SiO2 in the amorphous state, one CO molecule by PBE0-D3(BJ) on r²SCAN+rVV10 geometries (remark: not checked against measurements; a learned potential made the glass) -> median activation energy of permeability for 5 model cells (peak of the lowest-barrier path across the glass, gas-phase reference) 0.78 eV, migration barrier from the lowest-energy site to the highest saddle point on the most favorable path through the glass, median across 5 simulation cells 1.08 eV
porous low-k organosilicate glass (SiCOH) with two methyl groups per three Si atoms (simulated as Si27C18O45H54), one triplet O2 molecule, bottleneck geometry for a single cell: centre to nearest atom of the empty glass 2.79 Å, shortest guest–glass separation O···H 2.81 Å by rev-vdW-DF2 on r²SCAN+rVV10 geometries (remark: not checked against measurements; the glass is a bond-switching model; the search can miss sites where the gas takes an electron or reacts; the top is approximate, as no saddle converged) -> activation energy for permeation, from the gas phase to the top of the easiest path through the glass -0.13 eV, migration barrier from the lowest-energy site to the highest saddle point on the most favorable path through the glass 0.07 eV